First-principles data

compound, space group, method, DOS near E_F (about ±0.4 eV) [states/eV per atom]
IrCu5Al6, Pmmm, PBE, 0.234